Computed values

orthorhombic Fe3Ni2 (space group No. 71), (015) facet, outermost layer Fe3Ni2, subsurface Fe3Ni2 | r2SCAN meta-GGA | electron work function 4.79 eV
monoclinic AgCdGaTe3 (space group No. 8), (010) facet, outermost layer AgCdGaTe3, subsurface AgCdGaTe3, from the bulk band edges | r2SCAN+rVV10 | electron affinity 4.60 eV
cubic TiW3 (space group No. 225), (111) facet, outermost layer a half-occupied layer of Ti, subsurface W | r2SCAN meta-GGA | electron work function 3.79 eV
monoclinic V5Mo2 (space group No. 12), (001) facet, outermost layer a half-occupied layer of Mo, subsurface V | r2SCAN meta-GGA | average surface energy 3.16 J m-2 | directionally averaged mean tensile surface stress f 1.9 N/m
Gd3Nb0.2Sb0.8O7 (space group No. 63), random-alloy phase | r2SCAN meta-GGA | ΔE_mix -0.1 meV per atom | enthalpic interaction parameter -0.004 eV per shared site | net spin magnetization 0.00 μB/atom | density ρ 7.71 g/cm³ | V/V_Vegard − 1 0.0 %
trigonal Ti2SnO6 (space group No. 162), F on the O site (F_O), growth conditions giving the lowest defect formation energy | r2SCAN with HSE06 band edges | ΔHf (EF = E_VBM + Eg/2) -1.12 eV
rhombohedral Lu6IrO12 (space group No. 148) | r2SCAN meta-GGA | formation enthalpy -3.23 eV per atom
ScRuMn (space group No. 194), random-alloy phase | r2SCAN meta-GGA | formation enthalpy -0.34 eV per atom
hexagonal LaNiSb (space group No. 194), (10-10) facet, outermost layer a half-occupied layer of La, subsurface NiSb | r2SCAN meta-GGA | mean in-plane tensile surface stress 0.2 N/m
tetragonal Hf5AlSn2 (space group No. 140), (100) facet, outermost layer Hf, subsurface Sn | r2SCAN meta-GGA | E_surf 1.75 J m-2
β-Ga2O3 (space group C2/m), Fe on Ga's site next to In on Ga's site | HSE06 hybrid DFT (remark: shallow levels aren't counted) | highest stable charge state q_max 1 e | minimum stable defect charge q -1 e
cubic indium oxide, W-Ga pair (W_In–Ga_In) | HSE06 hybrid DFT | complex binding energy for Ga_In^0 + W_In^+3 -> (Ga_In–W_In)^+3 (> 0 is attractive) 0.21 eV